Calculated properties

[rVV10] VTi₂Se₄Te₂ in C2/m: theoretical bandgap = 0.00 eV
[DFT (PBEsol)] BaHf₂As₂ in I4/mmm (remark: without LO-TO splitting): top zone-centre optical mode = 212 1/cm
[rev-vdW-DF2] Ge₂Sb₂S₂Te₃ in R3m: CBM effective mass = 0.23 mₑ
[SevenNet-l3i5 (machine-learned potential)] TiCu₂Al in P2/m: wavenumber of the lowest-lying optical phonon at the Brillouin zone centre (negative if imaginary) = 60.84 1/cm
[PET-MAD-S 1.6+D3(BJ) (machine-learned potential)] FrBrCl in C2/m, at 1 GPa: V/N = 37.7 Å³ per atom
[SevenNet-l3i5 (machine-learned potential)] V₂ZnPd₅ in I4/mmm: V/N = 14.7 Å³ per atom
[DFT (PBEsol)] TaCoGe in P6₃mc (remark: doubtful): intraband plasma frequency ωp (isotropic average) = 1.539 eV, Drude plasma frequency for light polarized along c = 1.125 eV
[DFT (r2SCAN)] MnCo₂FeN in P4/mmm: E_form = -0.10 eV atom⁻¹